First-principles data

| formula | system | functional | remark | result |
|---|---|---|---|---|
| hexagonal CuI(11-20) on tetragonal ZrO2(001) | - | r2SCAN+rVV10 with HSE06 band edges | - | valence band step from ZrO2 to CuI 3.51 eV; conduction band step from ZrO2 to CuI 0.41 eV |
| hexagonal VB2(10-12) on a tetragonal NiF2(100) substrate | - | r2SCAN+rVV10 with HSE06 band edges | this method failed a lab check: a barrier's change between two metals on one substrate | n-type SBH 2.32 eV; p-type SBH 3.67 eV |
| crystalline HfZrN2 on amorphous HfSiO4 with 2 O/nm² between them | - | r2SCAN | a learned potential made the glass | workfunction of the detached gate metal 4.381 eV; ideal work of separation with unrelaxed surfaces 2.984 J m-2 |
| type-B NiSi2(111)/Si(111) interface with Ge substituted for Si | 1.95 x 10^14 cm^-2 | r2SCAN | an idealized interface; this method failed its lab check | relative energy (Si site in bulk-like NiSi2 vs. main interface site) 0.48 eV |
| ScGe–AlN(10-10) interface | - | r2SCAN with HSE06 band edges | this method failed its lab check | n-type SBH 2.35 eV; p-type SBH 3.26 eV |
| hexagonal Zr(0001) on rhombohedral Bi2GeTe4(0001) | - | r2SCAN+rVV10 | this method failed a lab check: work of separation | work per unit area to separate the interface into two free surfaces 2.08 J m-2 |
| MgSe0.6875Te0.3125/MgS0.375Te0.625 on MgSe0.6875Te0.3125(001) | - | HSE06 + SOC | - | conduction band step from MgSe0.6875Te0.3125 to MgS0.375Te0.625 0.169 eV; valence band step from MgS0.375Te0.625 to MgSe0.6875Te0.3125 -0.276 eV; calculated band gap E_g of MgSe0.6875Te0.3125 2.861 eV; calculated band gap E_g of MgS0.375Te0.625 2.754 eV |
| Y on BAs(001) | - | r2SCAN with HSE06 band edges | this method failed a lab check: a barrier's change between two contacts on one III–V crystal; this method failed a lab check: a barrier's change between two nitrides or other such compounds on Si or Ge | n-type SBH 1.10 eV; p-type SBH 0.66 eV |
| PbHfO3–SrZrO3 heterointerface grown on PbHfO3(001) | - | a dielectric-dependent hybrid + SOC | - | valence band step from SrZrO3 to PbHfO3 1.219 eV; calculated band gap E_g of PbHfO3 3.484 eV; calculated band gap E_g of SrZrO3 5.925 eV |
| cubic MgAu(100) on a pyrochlore Ca2Ta2O7(100) substrate | - | r2SCAN+rVV10 with HSE06 band edges | this method failed a lab check: a barrier's change between two metals on one substrate | n-type SBH 0.49 eV; p-type SBH 3.22 eV |
| SrHfxGe1−xO3 (x = 0.5)–SrSnO3 heterointerface grown on SrHf0.5Ge0.5O3(001) | - | a dielectric-dependent hybrid + SOC | this method failed a lab check: barrier for electrons | conduction band step from SrHf0.5Ge0.5O3 to SrSnO3 -2.941 eV |
| Fd-3m YIr2(100) on Fd-3m Si(100) | - | r2SCAN+rVV10 | this method failed a lab check: work of separation | work per unit area to separate the interface into two free surfaces 4.53 J m-2 |
| Fe(110) on Si3N4(0001) (α-silicon nitride structure) | - | r2SCAN+rVV10 | this method failed its lab check | reversible work per unit area to separate the interface into two free surfaces 2.64 J m-2; adhesion work (no more than twice the surface energy of the metal) 2.64 J m-2; wetting angle θ 94 degrees |
| Hf5Si3–Si(001) interface, with Te segregated at the interface | - | r2SCAN with HSE06 band edges | this method failed its lab check | n-type SBH 0.27 eV; p-type SBH 0.85 eV |
| YH2–4H-SiC(000-1) interface | - | r2SCAN with HSE06 band edges | this method failed its lab check | n-type SBH 1.83 eV; p-type SBH 1.31 eV |
| rhombohedral IrF3(10-14) on cubic GaAs(110) | - | r2SCAN+rVV10 | - | work per unit area to separate the interface into two free surfaces 2.36 J m-2; shortest film–substrate distance 1.95 Å; interface dipole Δ 2.72 eV |
| amorphous Si0.9Zn0.1O1.9 on monolayer MoS2 | - | dielectric-dependent PBE0 | a learned potential made the glass; this method failed its lab check | calculated forbidden gap width of the dielectric 8.902 eV |
| TiRh3–AlN(10-10) interface | - | r2SCAN with HSE06 band edges | this method failed its lab check | n-type SBH 2.89 eV; p-type SBH 2.72 eV |
| Ca0.5Pb0.5Zr0.25Ge0.75O3–AgNbO3 heterointerface grown on Ca0.5Pb0.5Zr0.25Ge0.75O3(001) | - | a dielectric-dependent hybrid + SOC | - | valence band step from AgNbO3 to Ca0.5Pb0.5Zr0.25Ge0.75O3 0.070 eV; calculated band gap E_g of Ca0.5Pb0.5Zr0.25Ge0.75O3 3.628 eV; calculated band gap E_g of AgNbO3 2.027 eV |
| Mo3Ge on AlGaAs2(001) | - | r2SCAN | - | interface energy 1.26 J m-2 |
| BiI3 on InSe | - | HSE06 with r2SCAN's spin-orbit shift | - | calculated band gap E_g of InSe 2.388 eV; calculated band gap E_g of BiI3 2.164 eV |
| Be(0001)/AlF3(11−20) | - | r2SCAN+rVV10 | this method failed its lab check | reversible work per unit area to separate the interface into two free surfaces 0.17 J m-2; adhesion work (no more than twice the surface energy of the metal) 0.17 J m-2; wetting angle θ 157 degrees |
| BaxPb1−xHfO3 (x = 0.5)–Sr0.5Pb0.5Zr0.75Sn0.25O3 heterointerface grown on LaScO3(001) | - | a dielectric-dependent hybrid + SOC | this method failed a lab check: barrier for electrons | conduction band step from Ba0.5Pb0.5HfO3 to Sr0.5Pb0.5Zr0.75Sn0.25O3 0.576 eV |
| bcc Ra(110) on orthorhombic Sr2SnS4(100) | - | r2SCAN+rVV10 | - | shortest film–substrate distance 2.99 Å; interface dipole Δ -0.46 eV |